Computed values

Ga2O3 in the amorphous phase, O atom (bonded to 3 Ga; 3.78 Å from the defect) at an O vacancy holding one H (charge +1; as H on metal; the missing O was bonded to 3 Ga; nearest metals Ga at 1.8 Å, Ga at 2.0 Å, Ga at 2.9 Å, Ga at 3.0 Å and Ga at 3.4 Å) / LAK on r²SCAN geometries (remark: such values missed their lab check; a learned potential made the glass) / C_Q (e²qQ/h) of ¹⁷O 4.09 MHz
amorphous gallium zinc oxide with an atomic Ga:Zn ratio of 1:1, O atom (bonded to 4 Zn; 2.77 Å from the defect) at interstitial H (charge +1; as a hydroxyl; nearest metals Ga at 2.3 Å, Zn at 2.3 Å, Ga at 2.4 Å, Ga at 2.6 Å and Zn at 2.8 Å) / LAK on r²SCAN geometries (remark: such values missed their lab check; a learned potential made the glass) / C_Q (e²qQ/h) of ¹⁷O -2.75 MHz
amorphous InGaZnO4, O atom (bonded to 2 In and 1 Ga at 1.85 to 2.10 Å), defect-free, quenched sample 2 / r²SCAN with semicore states (remark: such values missed their lab check; a learned potential made the glass) / C_Q (e²qQ/h) of ¹⁷O 5.43 MHz
In-Ga-Zn oxide (amorphous, 5:1:3 metal atomic ratio), O atom (bonded to 1 In, 2 Ga and 1 Zn; 2.89 Å from the defect) at an O vacancy (charge 0; the missing O was bonded to 1 Ga and 2 Zn; nearest metals Ga at 1.6 Å, Zn at 1.7 Å, Zn at 1.8 Å, In at 3.0 Å and Ga at 3.4 Å) / LAK on r²SCAN geometries (remark: such values missed their lab check; a learned potential made the glass) / C_Q (e²qQ/h) of ¹⁷O 3.15 MHz
amorphous In-Ga-Zn oxide (In:Ga:Zn = 1:4:1), O atom (bonded to 2 In and 2 Ga at 1.95 to 2.29 Å), defect-free, quenched sample 2 / HSE06 on r²SCAN geometries (remark: such values missed their lab check; a learned potential made the glass) / C_Q (e²qQ/h) of ¹⁷O -2.49 MHz
amorphous In-Ga oxide (In:Ga = 1:5), O atom (bonded to 3 Ga; 3.79 Å from the defect) at interstitial H (charge +1; as a hydroxyl; nearest metals Ga at 2.4 Å, Ga at 2.5 Å, In at 2.5 Å, Ga at 2.8 Å and Ga at 2.9 Å) / LAK on r²SCAN geometries (remark: such values missed their lab check; a learned potential made the glass) / C_Q (e²qQ/h) of ¹⁷O 5.70 MHz
In-Ga-Zn oxide (amorphous, 4:2:3 metal atomic ratio), O atom (bonded to 2 In and 2 Zn at 1.98 to 2.23 Å), defect-free, quenched sample 2 / HSE06 on r²SCAN geometries (remark: such values missed their lab check; a learned potential made the glass) / C_Q (e²qQ/h) of ¹⁷O 3.69 MHz
amorphous gallium zinc oxide with an atomic Ga:Zn ratio of 1:5, O atom (bonded to 5 Zn at 2.02 to 2.30 Å), defect-free, quenched sample 1 / r²SCAN (remark: such values missed their lab check; a learned potential made the glass) / C_Q (e²qQ/h) of ¹⁷O -1.69 MHz / η (EFG) 0.76
In-Ga-Zn oxide (amorphous, 2:2:1 metal atomic ratio), O atom (bonded to 2 Ga and 1 Zn; 2.74 Å from the defect) at interstitial H (charge -1; as H on metal; nearest metals Ga at 1.7 Å, Zn at 1.8 Å, Zn at 2.7 Å, Ga at 3.0 Å and Ga at 3.1 Å) / r²SCAN (remark: such values missed their lab check; a learned potential made the glass; usually not the lowest form at this charge) / C_Q (e²qQ/h) of ¹⁷O 4.88 MHz / η (EFG) 0.37
In-Ga-Zn oxide (amorphous, 4:1:1 metal atomic ratio), O atom (bonded to 4 In; 2.63 Å from the defect) at an O vacancy (charge +2; the missing O was bonded to 3 In and 1 Zn; nearest metals Zn at 2.1 Å, In at 2.4 Å, In at 2.7 Å, In at 2.8 Å and Ga at 3.2 Å) / HSE06 on r²SCAN geometries (remark: such values missed their lab check; a learned potential made the glass; includes a lasting rearrangement of the glass) / C_Q (e²qQ/h) of ¹⁷O -2.92 MHz
amorphous In-Ga oxide (In:Ga = 1:2), O atom (bonded to 2 In and 2 Ga; 3.21 Å from the defect) at interstitial H (charge -1; as a hydroxyl; nearest metals Ga at 2.3 Å, Ga at 2.5 Å, In at 2.7 Å, Ga at 2.9 Å and In at 3.1 Å) / LAK on r²SCAN geometries (remark: such values missed their lab check; a learned potential made the glass; metals trap two of the electrons, and in HSE06 such forms are almost never as stable as charge +1) / C_Q (e²qQ/h) of ¹⁷O -1.04 MHz
amorphous indium zinc oxide with an atomic In:Zn ratio of 1:5, O atom (bonded to 2 In and 2 Zn; 3.29 Å from the defect) at interstitial H (charge -1; as H on metal; nearest metals Zn at 1.7 Å, Zn at 1.7 Å, In at 2.7 Å, In at 3.0 Å and Zn at 3.0 Å) / r²SCAN (remark: such values missed their lab check; a learned potential made the glass; usually not the lowest form at this charge) / C_Q (e²qQ/h) of ¹⁷O 2.31 MHz / η (EFG) 0.47
In-Ga-Zn oxide (amorphous, 10:1:1 metal atomic ratio), O atom (bonded to 4 In; 2.71 Å from the defect) at interstitial H (charge +1; as a hydroxyl; nearest metals Zn at 2.2 Å, In at 2.6 Å, In at 2.7 Å, In at 2.8 Å and In at 2.9 Å) / r²SCAN (remark: such values missed their lab check; a learned potential made the glass) / C_Q (e²qQ/h) of ¹⁷O -1.97 MHz / η (EFG) 0.64
In-Ga-Zn oxide (amorphous, 5:1:6 metal atomic ratio), O atom (bonded to 2 In and 2 Zn; 2.83 Å from the defect) at interstitial H (charge -1; as a hydroxyl; nearest metals Zn at 2.4 Å, Zn at 2.5 Å, In at 2.6 Å, In at 2.6 Å and In at 3.1 Å) / r²SCAN (remark: such values missed their lab check; a learned potential made the glass; it may ionize in a larger cell; metals trap two of the electrons, and in HSE06 such forms are almost never as stable as charge +1; includes a lasting rearrangement of the glass) / C_Q (e²qQ/h) of ¹⁷O -3.68 MHz / η (EFG) 0.65
In-Ga-Zn oxide (amorphous, 3:1:2 metal atomic ratio), O atom (bonded to 2 In and 2 Zn; 3.66 Å from the defect) at an O vacancy (charge +2; the missing O was bonded to 1 In, 2 Ga and 1 Zn; nearest metals Zn at 2.0 Å, In at 2.1 Å, Ga at 2.2 Å, Ga at 2.3 Å and In at 3.7 Å) / LAK on r²SCAN geometries (remark: such values missed their lab check; a learned potential made the glass; includes a lasting rearrangement of the glass; the sign means little, as η is near 1) / C_Q (e²qQ/h) of ¹⁷O -2.17 MHz
amorphous Ga-Zn oxide (Ga:Zn = 1:2), O atom (bonded to 1 Ga and 3 Zn; 3.45 Å from the defect) at interstitial H (charge -1; as a hydroxyl; nearest metals Zn at 2.5 Å, Zn at 2.7 Å, Zn at 2.8 Å, Ga at 2.9 Å and Ga at 3.0 Å) / LAK on r²SCAN geometries (remark: such values missed their lab check; a learned potential made the glass; it may ionize in a larger cell; metals trap two of the electrons, and in HSE06 such forms are almost never as stable as charge +1) / C_Q (e²qQ/h) of ¹⁷O -2.29 MHz